{"formula": "W", "sg": "Im-3m", "case": "ordered alloy formed by replacing 1 out of every 16 W atoms with Ru, uncharged W15Ru ordered cell, symmetry Pm-3m", "xc": "r2SCAN", "remark": "good to about 1 Å³", "volume difference from the pure host crystal per ruthenium atom [Å³]": -2.1}